| crystal | symmetry | case | functional | remark | result |
|---|---|---|---|---|---|
| HfHg3Se2Br6 | P21/c, #14 | - | PET-MAD-S 1.6 (machine-learned potential) | - | B_0 19 GPa |
| Cd2SrK2Te4 | C2/m, #12 | (010)-plane biaxial strain: -0.8% | DFT (r2SCAN) | - | calculated lowest direct bandgap 1.708 eV |
| OsMnSi2 | P21, #4 | at a pressure of 12 GPa | PBEsol+DMFT | - | calculated bandgap energy 0.00 eV |
| TaIr2 | Pnma, #62 | - | SevenNet-0 (machine-learned potential) | - | shear modulus (VRH average) 30.95 GPa; VRH Young's modulus 89.63 GPa; isotropic Poisson ratio (VRH) 0.448; speed of sound (longitudinal, polycrystalline) 4.050 km/s; v_t (polycrystal) 1.244 km/s; Debye temperature from elastic constants 168.7 K |
| SnInCu | F-43m, #216 | uniaxially strained by +2% along [100] | MVS | - | N(E) within ~0.2 eV of E_F 0.327 states/eV per atom; avg. Fermi velocity v_F 11.48 10⁵ m/s |
| SO2 | P1, #1 | - | r²SCANh | - | calculated bandgap energy 3.71 eV |
| C10H18Br2N4S2Sn | P-1 | +1.2% uniaxial strain along [010] | HISS | doubtful: the cells may differ in a second way, such as a distortion that only some of them made, so their differences needn't come from the stated change | m_e* 2.13 m₀ |
| Al5N3As2 | Cm, #8 | - | DFT (r2SCAN) | - | D_calc 3.781 g/cm3; average nearest-neighbour interatomic distance 2.013 Å; length of lattice vector a 11.28 Å; length of lattice vector b 3.448 Å; unit cell dimension c 8.554 Å; angle β between the conventional lattice vectors a and c 120.4 degrees |
| Sn2NiPd3Sb6 | R-3, #148 | (10-10)-plane biaxial strain: +1.5% | vdW-DF-C09 | - | N(E) within ~0.4 eV of E_F 0.433 states/eV per atom |
| Co5Hf | F-43m, #216 | - | mBEEF | - | magnetic moment per atom 1.21 μB/atom |
| ordered GaP0.25As0.75 | Amm2, #38 | - | GFN1-xTB (tight binding) | - | shear modulus (VRH average) 30.65 GPa; VRH Young's modulus 78.56 GPa; isotropic Poisson ratio (VRH) 0.282; Vickers hardness predicted by an empirical model 4.627 GPa; speed of sound (longitudinal, polycrystalline) 4.633 km/s; v_t (polycrystal) 2.553 km/s |
| Zr3HfSn4S12 | Pm, #6 | - | B1WC | - | calculated lowest direct bandgap 1.904 eV |
| AlCo2Nd2 | Immm, #71 | at a pressure of 5 GPa | DFT (r2SCAN) | - | magnetic moment per atom 1.26 μB/atom |
| MnPSe4 | C2/m, #12 | - | rev-vdW-DF2 | - | N(E) within ~0.2 eV of E_F 0.267 states/eV per atom; near-E_F spin polarization -24.55 %; maximum local spin moment 2.440 μ_B |
| VMg2O3 | Immm, #71 | uniaxially strained by -2% along [010] | DFT (r2SCAN) | - | maximum local spin moment 2.511 μ_B; strain energy E_s 4.353 meV atom⁻¹; uniaxial stress σ (positive in tension) -7.384 GPa |
| VBaAs2O8 | C2/m, #12 | - | DFT (r2SCAN) | - | smallest first-neighbour distance of oxygen 1.670 Å; longest O bond length in the first coordination shell 1.949 Å |
| C6H4N2S4 | P21/c, #14 | - | HISS | - | calculated bandgap energy 0.50 eV |
| BiLa4Mg4As3O2 | Amm2, #38 | - | MACE-MPA-0 (machine-learned potential) | - | enthalpy of formation -1.48 eV/atom |
| CuAg2PS4 | I-42m, #121 | - | DFT (PBEsol) | - | D_calc 4.691 g/cm3; average nearest-neighbour interatomic distance 2.216 Å; length of lattice vector a 5.194 Å; unit cell dimension c 11.51 Å; mean Ag-site bond distance (CN = 4) 2.488 Å |
| CdPb3S4 | P4/mmm, #123 | - | DFT (r2SCAN) | - | m_e* 0.34 m₀ |
| Mg4SSe2Te | C222, #21 | uniaxially strained by -1.6% along [001] | HSE12s | - | calculated lowest direct bandgap 3.260 eV |
| K2NaP | P63/mmc | - | DFT (r2SCAN) | without LO-TO splitting | highest optical phonon frequency at Γ 190 1/cm |
| InCu3BaS4 | Ama2, #40 | - | vdW-DF2 | doubtful: it includes the strain energy of another functional's geometry | enthalpy of formation -0.82 eV/atom |
| GaInBaO4 | Imma, #74 | - | hybrid DFT (HSE06) | - | length of lattice vector a 6.401 Å; length of lattice vector b 6.803 Å; unit cell dimension c 9.391 Å; D_calc 6.268 g/cm3; average nearest-neighbour interatomic distance 2.128 Å |
| Ta2P3 | C2/m | on the lattice of W2P3 | hybrid DFT (HSE06) | - | calculated bandgap energy 0.00 eV |
| PtLaPO | P4/nmm, #129 | - | TM | doubtful: it includes the strain energy of another functional's geometry | enthalpy of formation -1.96 eV/atom |
| ordered NbSe0.75S1.25 | Cm, #8 | Cm-ordered, unlike-pair fraction 50% | rVV10 | - | V/N 21.1 Å3/atom |
| InGeTe3 | R-3, #148 | (0001)-plane biaxial strain: -1.5% | PBEsol+D3(BJ) | - | calculated lowest direct bandgap 0.581 eV |
| C10H4Br2N4S4 | P21/c, #14 | - | r²SCAN+D3(BJ) | - | m_h* (harmonic average over directions) 1.109 m₀ |
| half-Heusler PbPtHf | F-43m, #216 | - | GLLB-SC | - | m_e* 0.60 m₀ |
| ordered SrTe0.8Se0.2 | C2/m, #12 | - | DFT (PBEsol) | doubtful | m_e* 0.34 m₀ |
| AlIn5N3Sb3 | Amm2, #38 | - | hybrid DFT (HSE06) | - | calculated bandgap energy 0.00 eV |